First-principles data

Task: estimate the PBEsol on HSE06 geometries result for S substituting for O in monoclinic zirconia in P2$_{1}$/c, no. 14 (charge -1, spin 1/2, on the O site with 3 Zr at a mean 2.09 Å, about C1 symmetry, nucleus: Zr with 6 O at 2.15 to 2.29 Å and 1 S at 2.42 Å, with the most spin) (remark: hardly checked against measurements for such a metal; the orbital term is left out, and may be large; the isotropic part lacks core polarization).
Answer: ⁹¹Zr anisotropic hyperfine coupling constant b (A∥ = a + 2b) 7.65 MHz

Q: What does PBEsol on HSE06 geometries give for C on O's site next to Sc on Hf's site in HfZrO4 in Pc (polar orthorhombic phase, Hf and Zr in alternate (001) planes, charge +2, spin 1/2, on the O site with 1 Hf and 2 Zr at a mean 2.11 Å, about C1 symmetry, nucleus: Zr with 7 O at 2.09 to 2.26 Å, 3.21 Å from the atom with the most spin) (remark: the isotropic part lacks core polarization)?
A: The ⁹¹Zr anisotropic hyperfine coupling constant b (A∥ = a + 2b) is -2.32 MHz.